DFT results

Q: What does HISS give for Cu-on-Ga substitutional defect near the amorphous Al<sub>2</sub>O<sub>3</sub>/amorphous InGaZnO<sub>4</sub> heterointerface (d = 0.5 Å from interface 2 into a-InGaZnO<sub>4</sub>, local coordination 5 × O) (remark: one site in one model; one charge is only metastable; the glass itself may hold the carrier)?
A: The transition level above valence band of amorphous InGaZnO4 (-1/-2) is 3.67 eV.